Task: estimate the r²SCAN+U with independent particles and HSE06's gap, at 589 nm result for inverse spinel nickel ferrite (space group #74) (gap: HSE06, wavelength: 589, thickness: 500).
Answer: n at 589 nm (for ħω < direct Eg) 2.39 and Δn at 589 nm (for hν < direct Eg) 0.095

Task: estimate the AMSET without the carriers' screening of phonons (r²SCAN's bands fitted to HSE06's, with spin-orbit coupling) result for Ce3Pt3Sb4 (space group I-43d).
Answer: electron mobility at 600 K (AMSET) 6 cm2/V·s, maximum n-type power factor at 600 K (AMSET) 7.6 μW/(cm K²), thermoelectric power from AMSET for 10¹⁹ electrons/cm³ at 600 K -117 μV K⁻¹, maximum n-type thermoelectric figure of merit at 600 K for an assumed κL 0.41, electron drift mobility along the second-best axis at T = 600 K from AMSET 6 cm2/V·s and inverse electron lifetime due to polar phonons in the impurity-free crystal at 600 K 32.1 per ps